DD-PBE0 predicts that Al5GaN5As (space group P1, triclinic) (+2.4% biaxial strain in the (001) plane) has a calculated band gap of 1.88 eV.
r²SCAN-L predicts that Ga4Al4Se7S (space group P3m1, trigonal) has a calculated band gap of 1.39 eV.
HSEsol+SOC gives Ta2W3Nb2 (space group R-3m) a calculated band gap of 0.00 eV.
GW (G0W0 from r²SCAN) gives BTe3O3F15 (space group P63/m) (+1.5% biaxial strain in the (0001) plane) a calculated band gap of 9.10 eV.